Calculated properties

## CH3CCH adsorbed on W(110)
rev-vdW-DF2 results
closest C(ads)–W(surf) contact: 2.15 angstrom
length of the C–H bond in the adsorbed state: 1.10 angstrom
d_max(C-C) within the adsorbate: 1.52 angstrom